Computed values

[r2SCAN meta-GGA] Pu2HgO2 (I4/mmm, no. 139): σ_abs/V for a small spherical nanoparticle in water at λ = 400–700 nm = 35 μm²/μm³, σ_abs/V for a small spherical nanoparticle in water at λ = 700–1350 nm = 7.9 μm²/μm³
[r2SCAN meta-GGA] CuPd5Fe4 (P4/mmm, no. 123): σ_abs/V for a small spherical nanoparticle in water at λ = 400–700 nm = 15 μm²/μm³, σ_abs/V for a small spherical nanoparticle in water at λ = 700–1350 nm = 5.0 μm²/μm³
[r2SCAN meta-GGA] Ni2SrSi2 (Cmcm, no. 63): σ_abs/V for a small spherical nanoparticle in water at λ = 400–700 nm = 22 μm²/μm³, σ_abs/V for a small spherical nanoparticle in water at λ = 700–1350 nm = 8.0 μm²/μm³
[r2SCAN meta-GGA] Sc3HfRh2 (Pmc21): σ_abs/V for a small spherical nanoparticle in water at λ = 400–700 nm = 14 μm²/μm³, σ_abs/V for a small spherical nanoparticle in water at λ = 700–1350 nm = 6.0 μm²/μm³
[r2SCAN meta-GGA] NbNi6Te2 (I4mm): σ_abs/V for a small spherical nanoparticle in water at λ = 400–700 nm = 13 μm²/μm³, σ_abs/V for a small spherical nanoparticle in water at λ = 700–1350 nm = 4.2 μm²/μm³
[r2SCAN+rVV10] La6IrS5 (C2/m): σ_abs/V for a small spherical nanoparticle in water at λ = 400–700 nm = 18 μm²/μm³, σ_abs/V for a small spherical nanoparticle in water at λ = 700–1350 nm = 14 μm²/μm³
[r2SCAN meta-GGA] ZnNi2Hf (Fm-3m, no. 225): σ_abs/V for a small spherical nanoparticle in water at λ = 400–700 nm = 19 μm²/μm³, σ_abs/V for a small spherical nanoparticle in water at λ = 700–1350 nm = 8.3 μm²/μm³
[r2SCAN+rVV10] Bi2In2Mg (Cm, no. 8): σ_abs/V for a small spherical nanoparticle in water at λ = 400–700 nm = 9.9 μm²/μm³, σ_abs/V for a small spherical nanoparticle in water at λ = 700–1350 nm = 3.1 μm²/μm³
[r2SCAN meta-GGA] Re3U5C8 (P4/mbm, no. 127): σ_abs/V for a small spherical nanoparticle in water at λ = 400–700 nm = 12 μm²/μm³, σ_abs/V for a small spherical nanoparticle in water at λ = 700–1350 nm = 4.8 μm²/μm³
[r2SCAN meta-GGA] AgNiSc2 (P4/mmm, no. 123): σ_abs/V for a small spherical nanoparticle in water at λ = 400–700 nm = 23 μm²/μm³, σ_abs/V for a small spherical nanoparticle in water at λ = 700–1350 nm = 9.5 μm²/μm³
[r2SCAN meta-GGA] Ir8Ca4P7 (P21/m, no. 11): σ_abs/V for a small spherical nanoparticle in water at λ = 400–700 nm = 16 μm²/μm³, σ_abs/V for a small spherical nanoparticle in water at λ = 700–1350 nm = 6.7 μm²/μm³
[r2SCAN meta-GGA] Pt6Pd5Ta (Immm, no. 71): σ_abs/V for a small spherical nanoparticle in water at λ = 400–700 nm = 12 μm²/μm³, σ_abs/V for a small spherical nanoparticle in water at λ = 700–1350 nm = 3.1 μm²/μm³
[r2SCAN meta-GGA] Au5Zn4Sn (P4/mmm): σ_abs/V for a small spherical nanoparticle in water at λ = 400–700 nm = 9.1 μm²/μm³, σ_abs/V for a small spherical nanoparticle in water at λ = 700–1350 nm = 2.0 μm²/μm³
[r2SCAN meta-GGA] Ni6Ce3Si2 (Im-3m, no. 229): σ_abs/V for a small spherical nanoparticle in water at λ = 400–700 nm = 13 μm²/μm³, σ_abs/V for a small spherical nanoparticle in water at λ = 700–1350 nm = 3.7 μm²/μm³
[r2SCAN meta-GGA] Er5Si3C (P63/mcm, no. 193): σ_abs/V for a small spherical nanoparticle in water at λ = 400–700 nm = 15 μm²/μm³, σ_abs/V for a small spherical nanoparticle in water at λ = 700–1350 nm = 6.4 μm²/μm³
[r2SCAN meta-GGA] La3PdIn12 (P4/mmm): σ_abs/V for a small spherical nanoparticle in water at λ = 400–700 nm = 15 μm²/μm³, σ_abs/V for a small spherical nanoparticle in water at λ = 700–1350 nm = 3.1 μm²/μm³
[r2SCAN+rVV10] BiLa4TeS2 (Imma, no. 74): σ_abs/V for a small spherical nanoparticle in water at λ = 400–700 nm = 14 μm²/μm³, σ_abs/V for a small spherical nanoparticle in water at λ = 700–1350 nm = 16 μm²/μm³
[r2SCAN meta-GGA] Ta2SiC (P63/mmc, no. 194): σ_abs/V for a small spherical nanoparticle in water at λ = 400–700 nm = 12 μm²/μm³, σ_abs/V for a small spherical nanoparticle in water at λ = 700–1350 nm = 4.7 μm²/μm³
[r2SCAN meta-GGA] Sn4Au2Cu (C2/m, no. 12): σ_abs/V for a small spherical nanoparticle in water at λ = 400–700 nm = 11 μm²/μm³, σ_abs/V for a small spherical nanoparticle in water at λ = 700–1350 nm = 2.4 μm²/μm³
[r2SCAN meta-GGA] Sc2Pt9Ge (P4/mmm): σ_abs/V for a small spherical nanoparticle in water at λ = 400–700 nm = 8.4 μm²/μm³, σ_abs/V for a small spherical nanoparticle in water at λ = 700–1350 nm = 3.5 μm²/μm³
[r2SCAN meta-GGA] TaPt8Ga2 (C2/m): σ_abs/V for a small spherical nanoparticle in water at λ = 400–700 nm = 10 μm²/μm³, σ_abs/V for a small spherical nanoparticle in water at λ = 700–1350 nm = 4.3 μm²/μm³
[r2SCAN meta-GGA] Ga2RuSc (P21/m, no. 11): σ_abs/V for a small spherical nanoparticle in water at λ = 400–700 nm = 13 μm²/μm³, σ_abs/V for a small spherical nanoparticle in water at λ = 700–1350 nm = 4.5 μm²/μm³
[r2SCAN meta-GGA] CuZnIn2 (Amm2): σ_abs/V for a small spherical nanoparticle in water at λ = 400–700 nm = 6.5 μm²/μm³, σ_abs/V for a small spherical nanoparticle in water at λ = 700–1350 nm = 2.0 μm²/μm³
[r2SCAN meta-GGA] inverse Heusler GaNiMn2 (F-43m, no. 216): σ_abs/V for a small spherical nanoparticle in water at λ = 400–700 nm = 12 μm²/μm³, σ_abs/V for a small spherical nanoparticle in water at λ = 700–1350 nm = 7.1 μm²/μm³